Simulation summary

When Fm-3m HfC(100) on P63/mmc BN(0001) is calculated with r2SCAN+rVV10 with HSE06 band edges (remark: this method failed a lab check: a barrier's change between two metals on one substrate), the n-type Schottky barrier is 2.63 eV and the p-type Schottky barrier is 2.88 eV. When W(110) on YAlO3(001) (orthorhombic perovskite structure) is calculated with r2SCAN+rVV10 with HSE06 band edges, the n-type Schottky barrier is 3.20 eV.